Calculations on LaBiN<sub>2</sub>Br<sub>2</sub> (Pmm2, no. 25) with DFT-PBEsol (remark: doubtful: it includes the strain energy of another functional's geometry) yield a ΔE<sub>f</sub> of -0.45 eV atom⁻¹.

With DFT-PBEsol, we obtain for SrCaTi<sub>2</sub>O<sub>6</sub> (I-42m, no. 121) (-2.4% biaxial strain in the (001) plane) a cell volume per atom of 11.0 Å3/atom.

With MACE-MPA-0 (machine-learned potential), we obtain for Ta<sub>2</sub>S<sub>5</sub> (I4/mmm, no. 139) a B<sub>0</sub> of 62 GPa.

Calculations on NbWS<sub>3</sub>Te (P3m1, no. 156) (+3% biaxial strain in the (0001) plane, other dimensions held) with PBE+D3(BJ) yield an average distance from each atom to its closest neighbor of 2.501 angstrom, a minimum distance from Te to its nearest neighbors of 2.796 angstrom and a longest Te bond length in the first coordination shell of 2.796 angstrom.